DFT results

interstitial oxygen in low-density amorphous InGaZnO4 (5.24 g/cm³) (at a site where it rests at charge 0 as a peroxide ion, with O bonded to Ga at 1.87 Å, Zn at 2.11 Å, and O bonded to Ga at 1.91 Å, In at 2.54 Å) was studied in DFT-r2SCAN (remark: a learned potential made the glass; not checked against measurements, and a related check on crystals missed; one site in one model), where its transition level (0/2-) above Ev equals 0.40 eV.